Computed values

At the DFT-PBEsol level, an atomically thin sheet of HgBiSeS2 shows an electron affinity of 4.3 eV.